Simulation summary

We ran HSE06 hybrid DFT on a N antisite on the Al site (NAl) in AlN (aluminum nitride) (μ_tot(q = 0) = 0 μB, μ_tot(q = -1) = 1 μB, q = 0 in a metastable atomic configuration) (remark: a lower electronic state was found; such energies were too low in their lab check) and found that its vertical transition energy for radiative electron capture, initial charge state 0 is 2.08 eV, its vertical optical ionization energy, electron to the conduction band, initial charge state -1 is 4.29 eV, its Eem for hole capture at q = -1 (vertical, if radiative) is 1.31 eV and its vertical photoionization energy for hole emission from charge state 0 is 3.51 eV.
We ran DFT (PBEsol) on silicon-doped Hf₀.₅Zr₀.₅O₂ in the polar Pca2_1 phase, Si on 3.12% of cation sites (zero stress, single Zr₁₆Hf₁₅SiO₆₄ SQS, lowest-energy unconstrained switching path found, 32 f.u. reversed) (remark: not checked against measurements) and found that its activation barrier for ferroelectric switching is 19.2 meV per formula unit.
When the aqueous cleavage of the Si-O bond of Si(OSiH3)2(SiH3)-OSiH3 (a cluster model of silicon's native oxide) by OH⁻ (plus 3 explicit H2O, etchant conc. 1 M, proceeding associatively) is calculated with PBE0-D3(BJ)/SMD//B3LYP-D4 (remark: this method missed its lab check), the activation free energy at 25 °C (largest rise from the reactants or any earlier minimum) is 49.9 kJ mol⁻¹ and the log10 of the per-bond transition state theory rate in s⁻¹ at 25 °C in 1 M etchant is 4.1.
When the reaction Si2H6(g) + H* → SiH3* + SiH4(g) (exchange with a surface group; the molecule's Si atom gives one of its own H atoms to the leaving group, and takes the surface's) at a surface Si atom on Si(111):H (A = 1.15 nm² per surface cell) is calculated with r2SCAN+rVV10 (remark: not checked against measurements), the precursor-state adsorption energy before reaction (negative = bound) is -0.19 eV, the energy of the separated products relative to the separated reactants is -0.30 eV, the E_rxn with the gaseous product still adsorbed, relative to the separated reactants is -0.42 eV and the desorption energy of the gaseous product is 0.12 eV.
We ran scalar-relativistic CCSD(T) on the Ca + Ir system (two neutral atoms in free space) (head-on approach along the lowest potential curve found, at the stated c.m. energy) (remark: not checked against measurements; lacks spin-orbit coupling, which matters here) and found that its r_min(E = 1 eV) is 1.770 Å, its r_min(E = 3 eV) is 1.672 Å, its r_min(E = 10 eV) is 1.507 Å, its r_min(E = 30 eV) is 1.314 Å and its r_min(E = 100 eV) is 1.071 Å.
We ran r2SCAN+rVV10 on perovskite SrHfO3 (stress-free, space group Pnma) (remark: not checked against measurements) and found that its effective coordination number of Hf is 6, its maximum deviation of hafnium from its ideal crystallographic position is 0.00 Å and its maximum deviation of oxygen from its ideal crystallographic position is 0.41 Å.
We ran HISS on interstitial O₂ in amorphous In-Zn-O (In:Zn = 1:2) (at a site beside a void where it rests at charge 0 as a triplet O2 molecule, with O bonded to In at 2.38 Å, and O bonded to In at 2.57 Å) (remark: a learned potential made the glass; not checked against measurements, and a related check on crystals missed; one site in one model) and found that its trap depth Ec − Et (0/-2) is 0.99 eV, its trap depth Ec − Et (0/-1) is 1.48 eV and its trap depth Ec − Et (-1/-2) is 0.50 eV.
We ran r2SCAN+rVV10 on TiCl₄ adsorbed on the clean Rh(111) surface (molecular adsorption, coverage 1.01 nm⁻²) and found that its shortest adsorbate–surface Cl–Rh distance is 2.46 Å, its shortest adsorbate–surface Ti–Rh distance is 2.12 Å and its maximum change in Ti–Cl bond length upon adsorption is 0.283 Å.
When the etch step *TaOF2 + *F → TaOF3(g) (the Ta is an adatom, and takes F from the terrace) on Ta(110) with its terrace covered by 0.8 F per nm² (surface area of 1.23 nm² per cell) is calculated with RPBE//r2SCAN+rVV10 (remark: not checked against measurements; a higher saddle may lie on the way; its electronic state is in doubt), the activation energy barrier is 0.58 eV, the reverse activation energy from the adsorbed products is 0.26 eV and the Ea,overall (largest rise from any state to a later one, incl. desorption) is 1.90 eV.
We ran RPBE//rev-vdW-DF2 on an adlayer of CO on Co/Si-terminated CoSi2(110) (1.21 nm² cell) (remark: not checked against measurements; the surface itself rearranges; a forced packing, past saturation) and found that its average E_ads at 13.2 adsorbates/nm², negative for exothermic adsorption is -0.20 eV.
When an In atom (with a share of the trapped electrons; neighbours O at 2.15, 2.20, 2.26, 2.37 and 2.51 Å; nearest metal Ga at 2.81 Å; 1.71 Å from the defect) at an O vacancy holding one H (charge -1; as H on metal; the missing O was bonded to 3 In and 1 Zn; nearest metals Ga at 1.7 Å, In at 1.7 Å, In at 2.5 Å, In at 2.9 Å and Zn at 3.2 Å) in amorphous In-Ga-Zn oxide (In:Ga:Zn = 4:1:1) is calculated with r2SCAN ΔSCF (remark: not checked against measurements; a learned potential made the glass; metals trap two of the electrons, and in HSE06 such forms are almost never as stable as charge +1; without the cell's charged background, about 0.2 eV higher per unit of positive charge), the EB(In 3d) − ⟨EB(In 3d, defect-free film)⟩ is -0.31 eV.
When a vacancy of Ge next to interstitial F in zinc-blende SiGe [F-43m] (an ordered alloy, in its lowest form at each charge) is calculated with HSE06 hybrid DFT (remark: not checked against measurements), the lowest principal value of the force dipole tensor at defect charge q = -2, Fermi level at the top of the valence band (positive when it dilates the crystal) is -8.0 eV, the intermediate principal value of the elastic dipole tensor (positive = expansive) for charge state -2, Fermi level at the VBM is -1.0 eV and the largest eigenvalue of the defect force-dipole tensor at charge -2, with the Fermi level at the valence band edge (positive when the defect expands the lattice) is 4.4 eV.
When an unsupported 2-cation-layer (100) slab cleaved from ferroelectric o-Hf₀.₅Zr₀.₅O₂ (Pca21) (polar c axis, alternating Hf and Zr planes, relaxed in-plane lattice parameters, as-cut areas used, clean surfaces labeled by the as-cut polarization) is calculated with r2SCAN+rVV10 (remark: not checked against measurements; the film left that phase as it relaxed, and what it became depends on the search), the lower principal in-plane strain from the bulk's lattice (positive if tensile) is -8.47 %, the higher principal in-plane strain from the bulk's lattice (positive if tensile) is 9.93 % and the energy gained by relaxing the in-plane lattice is 452.9 meV per cation.
When Y on C's site in C [Fd-3m] (neutral, 1 unpaired electron) is calculated with DFT (PBEsol) (remark: from a small supercell, whose images affect the defect strongly; rough, as an atom is too loosely held to be harmonic; rough, as its distortion may be an artifact of one k-point), the on-site force constant of Y along the softest direction is 19.1 eV/Å², the intermediate principal on-site spring constant k_mid of yttrium is 36.9 eV/Å² and the on-site force constant of Y along the stiffest direction is 49.7 eV/Å².
We ran HSE06 + Boltzmann transport with a constant mean free path on OsAl [No. 221] (r2SCAN-relaxed structure) (remark: not checked against measurements) and found that its transverse orbital magnetoresistance Δρ/ρ at Bλ = 100 T nm (averaged over three axes) is 0.44 %, its transverse orbital magnetoresistance Δρ/ρ at Bλ = 1000 T nm (averaged over three axes) is 13 %, its relative resistivity change from orbital motion in a longitudinal magnetic field, averaged over three axes at Bℓ = 100 T nm is 0.10 % and its relative resistivity change from orbital motion in a longitudinal magnetic field, averaged over three axes at Bℓ = 1000 T nm is 2.4 %.
When the gas-phase dissociative ionization e⁻ + Fe(C2H4)(CO)4 → Fe(C2H4)(CO)3⁺ + CO + 2 e⁻ is calculated with ωB97M-V//ωB97X-D3(BJ) (remark: not checked against measurements; far from the other functionals; the double hybrid and the other functionals disagree; a ground state's spin is unsure), the reaction threshold energy from thermochemistry at 0 K is 7.73 eV.
We ran HSE06 on r2SCAN+rVV10 geometries on Gd-doped zinc-blende Al₀.₆₇Sc₀.₃₃N (16.7% of cations replaced) (zero pressure, one Al₂₄Sc₁₆Gd₈N₄₈ SQS) (remark: not checked against measurements) and found that its relative energy with respect to the wurtzite phase is 149.0 meV per formula unit.
When h-BN-like AlN with 16.7% Er substitution on the cation sublattice, layers constrained to be planar (zero pressure, one Al₄₀Er₈N₄₈ SQS) is calculated with r2SCAN+rVV10, the mean net Bader charge of Al is 2.51 e, the mean net Bader charge of Er is 1.89 e and the mean net Bader charge of N is -2.41 e.
When SiCl₂F* → SiCl₂* + F* on the Si-terminated Mo₃Si(110) surface is calculated with r2SCAN+rVV10//rev-vdW-DF2 (remark: the same calculation in rev-vdW-DF2 missed its lab check), the intrinsic activation energy of the surface step, from the adsorbed reactant is 0.73 eV.
When the O atom (of those within 4 Å) whose 1s level changes most at an O vacancy (charge +2) in a-InGaO (In:Ga = 3:1) is calculated with LAK with a full core hole on r2SCAN geometries (remark: such values missed their lab check; a learned potential made the glass; some sites include a lasting rearrangement of the glass), the mean of 16 site-resolved O K-edge NEXAFS onsets (threshold of 0.25 Mb, spectra broadened by 1 eV and calibrated to the experimental peak of ZnO) is 531.61 eV, the O K-edge XAS leading-edge position at a cross section of 0.25 Mb, minimum over 16 absorbing sites, with 1 eV broadening and energies calibrated to the measured ZnO peak is 530.57 eV, the highest site-resolved O K-edge NEXAFS onset (16 sites, threshold of 0.25 Mb, spectra broadened by 1 eV and calibrated to the experimental peak of ZnO) is 532.39 eV, the 1σ(E_onset) for O K-edge absorption over 16 sites is 0.47 eV, the mean O K-edge absorption threshold energy over the 5 sites coordinated to 2 In and 1 Ga (defined at 0.25 Mb, 1 eV broadening, energy axis calibrated on the measured ZnO peak) is 531.71 eV and the mean O K-edge absorption threshold energy over the 4 sites coordinated to 3 In and 1 Ga (defined at 0.25 Mb, 1 eV broadening, energy axis calibrated on the measured ZnO peak) is 531.86 eV.
When Fe in an interstitial position (Feᵢ) in alpha-quartz silica [No. 154] (charge +1, spin 3/2, about C2 symmetry, nucleus: O with 2 Si at 1.65 Å and 1 Fe at 2.11 Å, 2.11 Å from the atom with the most spin, mean of 2 alike) is calculated with HSE06 hybrid DFT, the principal component of A(¹⁷O) with the smallest absolute value is -4.03 MHz, the principal component of A(¹⁷O) with the second-largest magnitude is -5.94 MHz, the ¹⁷O principal hyperfine coupling constant (largest in magnitude) is -8.56 MHz and the core-polarization contribution to the ¹⁷O isotropic hyperfine coupling constant is 0.81 MHz.
We ran TASK on V_O near the a-HfO₂/a-InGaZn₄O₇ interface (z = 6.7 Å into a-InGaZn₄O₇ (z = 0 at interface 1), bonding neighbors: 2 Ga, 1 Zn) (remark: one site in one model; shallow levels aren't counted; a lower structure may be missing) and found that its q(EF = E_VBM), a-InGaZn₄O₇ is 2 e and its stable charge state at the CBM of amorphous InGaZn₄O₇ is 0.00 e.
We ran rev-vdW-DF2 on the reaction CH3C(O)CC(CH)O* + O* → CH2C(O)CC(CH)O* + OH* on Mo(110) and found that its C-H separation at the saddle point for the dissociating bond is 1.64 Å, its transition-state H–O distance for the bond being formed is 1.10 Å, its magnitude of the TS imaginary frequency with the slab atoms held fixed is 504 cm^-1, its net Bader charge of the adsorbate at the transition state is -3.17 e and its ZPE(TS) − ZPE(reactant state) is -0.12 eV.
We ran r2SCAN+rVV10 on a rearranged configuration of clean monoclinic HfO₂(001) after HF adsorption at 0.9 molecules/nm² (surface area of 1.05 nm² per cell) and found that its mean QTAIM (Bader) atomic charge of added F bonded to 1 Hf is -0.76 e and its mean F-Hf bond distance for added F coordinated to 1 Hf is 1.961 Å.